First-principles data

## YPd$_{4}$CuZn$_{2}$ (R$\bar{3}$m)
DFT (r2SCAN) results
Bader volume averaged over Y sites: 14.5 Å3
Bader volume averaged over Pd sites: 18.9 Å3
Bader volume averaged over Cu sites: 11.3 Å3
Bader volume averaged over Zn sites: 12.7 Å3

## Mo2Cr (Cmcm)
DFT (r2SCAN) results
Bader volume averaged over Mo sites: 15.9 Å3
Bader volume averaged over Cr sites: 11.7 Å3

## Y$_{4}$RuGa (C2/c)
DFT (r2SCAN) results
Bader volume averaged over Y sites: 21.7 Å3
Bader volume averaged over Ru sites: 32.5 Å3
Bader volume averaged over Ga sites: 39.8 Å3

## AuInZrS3 (Cmcm)
DFT (r2SCAN) results
Bader volume averaged over Au sites: 25.9 Å3
Bader volume averaged over In sites: 19.8 Å3
Bader volume averaged over Zr sites: 12.8 Å3
Bader volume averaged over S sites: 26.2 Å3

## Ca$_{2}$LuRuO$_{6}$ (P2$_{1}$/c)
DFT (r2SCAN) results
Bader volume averaged over Ca sites: 11.7 Å3
Bader volume averaged over Lu sites: 11.4 Å3
Bader volume averaged over Ru sites: 9.7 Å3
Bader volume averaged over O sites: 13.3 Å3

## Na5Dy4Si4O16F (I-4)
DFT (r2SCAN) results
Bader volume averaged over Na sites: 8.5 Å3
Bader volume averaged over Dy sites: 12.8 Å3
Bader volume averaged over Si sites: 2.7 Å3
Bader volume averaged over O sites: 15.2 Å3
Bader volume averaged over F sites: 11.5 Å3

## RhPtCu$_{6}$ (P4/mmm)
DFT (r2SCAN) results
Bader volume averaged over Rh sites: 15.6 Å3
Bader volume averaged over Pt sites: 17.6 Å3
Bader volume averaged over Cu sites: 10.9 Å3

## LuPb$_{3}$ (Pm$\bar{3}$m)
DFT (r2SCAN) results
Bader volume averaged over Lu sites: 18.8 Å3
Bader volume averaged over Pb sites: 31.2 Å3

## CeBr$_{2}$Cl (P2$_{1}$/m)
r2SCAN+U results
Bader volume averaged over Ce sites: 19.8 Å3
Bader volume averaged over Br sites: 33.6 Å3
Bader volume averaged over Cl sites: 26.9 Å3

## RbCuMnS$_{2}$ (I$\bar{4}$m2)
DFT (r2SCAN) results
Bader volume averaged over Rb sites: 26.4 Å3
Bader volume averaged over Cu sites: 13.6 Å3
Bader volume averaged over Mn sites: 12.3 Å3
Bader volume averaged over S sites: 27.4 Å3

## MgGa$_{2}$Sn$_{2}$ (P4/mbm)
DFT (r2SCAN) results
Bader volume averaged over Mg sites: 8.3 Å3
Bader volume averaged over Ga sites: 22.8 Å3
Bader volume averaged over Sn sites: 29.2 Å3

## CuAuTe2 (C2/m)
r2SCAN+rVV10 results
Bader volume averaged over Cu sites: 14.7 Å3
Bader volume averaged over Au sites: 24.7 Å3
Bader volume averaged over Te sites: 28.0 Å3